Calculated properties

| crystal | symmetry | case | functional | remark | result |
|---|---|---|---|---|---|
| Ti₄AuC₂As (11-20) | P-6m2 | film thickness 6.2 Å | r2SCAN+SOC | - | density of states within about 0.2 eV of the Fermi energy 0.561 states/eV per atom |
| Sc₂IrAg (110) | Fm-3m | film thickness 9.3 Å | HSE12s+SOC | - | density of states within about 0.2 eV of the Fermi energy 0.557 states/eV per atom |
| Ba₂Sr₇ | P-3m1 | - | HSE | - | density of states within about 0.2 eV of the Fermi energy 1.282 states/eV per atom |
| BaSnCuSe₃ | - | slab cut parallel to the (001) plane, with a thickness of about 9 Å, orientation given in the ordered crystal's own axes | MS-B86bl | - | density of states within about 0.2 eV of the Fermi energy 0.580 states/eV per atom |
| BaGa₅ | - | slab cut parallel to the (10-10) plane, ≈8-Å-thick layer | GGA-PBEsol | doubtful | density of states within about 0.2 eV of the Fermi energy 0.300 states/eV per atom |
| MgPdAu6 | Fmmm | (110) surface, 9.3 Å film | GGA-PBEsol | - | density of states within about 0.2 eV of the Fermi energy 0.367 states/eV per atom |
| Ag₆Al | R-3 | - | LDA | - | density of states within about 0.2 eV of the Fermi energy 0.310 states/eV per atom |
| TaPt₂ (110) | Immm | film thickness 11.4 Å | HSE | - | density of states within about 0.2 eV of the Fermi energy 0.369 states/eV per atom |
| ZrIrGa₂ (010) | Cmcm | film thickness 9.7 Å | GGA-PBEsol | - | density of states within about 0.2 eV of the Fermi energy 0.632 states/eV per atom |
| Ta2NbSiC4 | P3m1 | (11-20) surface, 6.6 Å film | SOGGA | - | density of states within about 0.2 eV of the Fermi energy 0.407 states/eV per atom |
| ordered Sn₀.₂₅Ge₀.₇₅ | I-42d | - | mBEEF | - | density of states within about 0.2 eV of the Fermi energy 0.006 states/eV per atom |
| LaAl2Ge2 | - | (11-20) film, about 8 Å thick, with Sr for the outermost La | GGA-PBEsol | - | density of states within about 0.2 eV of the Fermi energy 0.494 states/eV per atom |
| YSc₂Te₄ | - | slab cut parallel to the (001) plane, ~13 Å thick, indexed on the ordered crystal's axes, outermost Te replaced by Se | HSE | - | density of states within about 0.2 eV of the Fermi energy 0.469 states/eV per atom |
| SrAl₂H₂ (11-20) | P-3m1 | film thickness 13.5 Å | GGA-PBEsol | - | density of states within about 0.2 eV of the Fermi energy 0.291 states/eV per atom |
| Fe₂AgS₃ | - | slab cut parallel to the (001) plane, ≈11-Å-thick layer | LDA | doubtful | density of states within about 0.2 eV of the Fermi energy 0.727 states/eV per atom; near-E_F spin polarization -21.64 %; maximum local spin moment 2.148 μB |
| MnRhCoSi | F-43m | - | HSE | - | density of states within about 0.2 eV of the Fermi energy 0.213 states/eV per atom; near-E_F spin polarization 61.33 %; maximum local spin moment 3.777 μB |